formula	space group	theory	4d-projected electron count per Y site in the occupied bands	3p-projected electron count per P site in the occupied bands	4p-projected electron count per Se site in the occupied bands	centroid of the occupied Se 4p PDOS (E_VBM = 0) [eV]
YPSe	Pnma	r2SCAN meta-GGA	1.9	3.5	4.6	-2.49